Computed values

When beta-niobium hemicarbide (11-20) (8.1-Å-thick slab) is calculated with PET-MAD-S 1.6 (machine-learned potential), the surface energy per unit area is 3.18 J m-2.

We ran mBEEF on SrNiSi2 (11-20) (R3m) (9.7-Å-thick slab) and found that its WF is 3.40 eV.

We ran rev-vdW-DF2 on Sc2SiBr2 (C2/m) and found that its volume per atom is 24.1 Å³ per atom.

When As_S (next to 5 Pb and 1 Sn) in Pb3Sn2S3Te2 (Cm) (substitution level 1/9) is calculated with PBEsol (remark: doubtful), the substitutional energy is 1.21 eV.

We ran HSE06 on Zn_Pt (4-fold site) in Sr2IrPt3Al4 (C222) (substitution level 1/9) and found that its substitutional energy is 2.56 eV.

We ran SevenNet-0 (machine-learned potential) on Fe_Pd[0] in VFePtPd (I-4m2) (32-atom host supercell, chemical potentials taken from the elemental phases) and found that its ΔEf is 0.21 eV.

When B4Te3SeS4 (P1) is calculated with rVV10, the ΔEf is -0.15 eV/atom.

We ran SevenNet-0 (machine-learned potential) on Hf2VC3 (110) (I4/mmm) (9.0-Å-thick slab) and found that its surface energy per unit area is 1.28 J m-2.